[r²SCAN] K3TlSc2S6 [C2/m], (131) surface: ionisation energy = 4.97 eV
[r2SCAN+rVV10] (100)-oriented MgTe surface [Fm-3m]: ionisation energy = 5.17 eV
[r2SCAN+rVV10] (0001)-oriented SnS2 surface [P6_3/mmc]: ionisation energy = 6.66 eV [experiment: SnS2 (P-3m1): ionisation energy 6.44 eV (single crystal, 300 K, slight surface contamination, possible band bending, XPS)]
[r2SCAN+rVV10] (110)-oriented Ga2GeS surface [I-42d]: ionisation energy = 5.14 eV
[r²SCAN] (13-3)-oriented Na2CeO3 surface [C2/c]: ionisation energy = 4.53 eV
[r²SCAN] (101)-oriented Mg3Sb2 surface [P4_2/nmc]: ionisation energy = 4.37 eV [experiment: Mg3Sb2 (P-3m1): ionisation energy 3.8 eV (photoemission threshold)]
[r²SCAN] (10-12)-oriented NiAs-type VTe surface: ionisation energy = 4.24 eV
[r²SCAN] (001)-oriented La4SbO4I surface [C2/m]: ionisation energy = 2.98 eV
[r²SCAN] (100)-oriented Na2Zn2O3 surface [P4_12_12]: ionisation energy = 4.42 eV
[r²SCAN] (010)-oriented PbGeO4 surface [P2/c]: ionisation energy = 7.50 eV
[r2SCAN+rVV10] (10-12)-oriented HgAs2O6 surface [P-31m]: ionisation energy = 7.62 eV
[r²SCAN] (010)-oriented Cr3Ta7O19 surface [Pm]: ionisation energy = 6.51 eV
[r²SCAN] (01-12)-oriented KNaTi2Te4 surface [P-3m1]: ionisation energy = 3.89 eV
[r²SCAN] (010)-oriented SiNF surface [Pca2_1]: ionisation energy = 8.72 eV
[r²SCAN] La3Ni2O7 [Cmcm], (100) surface: ionisation energy = 3.13 eV
[r2SCAN+rVV10] Fe2(S2)(SO4)2·22H2O [P-1], (1-10) surface: ionisation energy = 5.76 eV